Simulation summary

crystal & space group & system & theory & calculated Eg^dir [eV] \\
\hline
ordered Mg0.25Cd0.25Zn0.5O & Pm & -1.6% equibiaxial strain in (001) & HSE06@PBE & 2.257 \\